Task: estimate the r2SCAN+rVV10 result for the etch step (*Ge)GeCl3 → *GeCl + GeCl2(g) (GeCl2 leaving; once the site has reacted with 2 HCl) on (100)-oriented Si0.5Ge0.5 with a 2×1 surface whose dimer atoms each carry one Cl (at the Ge that starts bonded to Cl at 2.15, Cl at 2.15, Cl at 2.16 and Ge at 2.49 Å, whose 2.15 Å bond breaks, whose 2.49 Å bond breaks, 1.22 nm² cell) (remark: includes the strain of a crowded layer; may include the relief of strain in an etched pit; one random arrangement of the alloy).
Answer: length of the new Ge-Cl bond in the product 2.21 Å